{"formula": "(11-20) rhombohedral Ga2NAs surface", "sg": "R3m, no. 160", "case": "t_film = 3.6 Å", "xc": "r2SCAN", "VBM depth below vacuum [eV]": 5.7}